Simulation summary

Q: What does ωB97M-V/SMD//B3LYP-D4 give for the third transition state in the aqueous oxidation of the Ge-Si bond of GeH2(SiH3)-SiH3 (a cluster model of SiGe) by H2O2 with NH3 (3 further explicit waters, etchant at 1 mol/L, its parts already together, multistep oxidation; at this point: Ge-O forms, O-O breaks and 2 H transfers) (remark: the vibrations don't confirm a saddle)?
A: The Wiberg bond index (WBI) for the Ge-Si bond to the departing group is 0.13, the IAO charge on the central Ge atom is -0.42 e and the net atomic charge of the leaving Si from IAO population analysis is 0.95 e.

Task: estimate the ωB97M-V/SMD//B3LYP-D4 result for the first transition state in the aqueous oxidation of the Ge-Si bond of GeH2(SiH3)-SiH3 (a cluster model of SiGe) by HO2⁻ (2 further explicit waters, etchant at 1 mol/L, multistep oxidation; at this point: Si-O forms) (remark: the vibrations don't confirm a saddle).
Answer: Wiberg bond index (WBI) for the Ge-Si bond to the departing group 0.99, IAO charge on the central Ge atom 0.05 e and net atomic charge of the leaving Si from IAO population analysis 0.47 e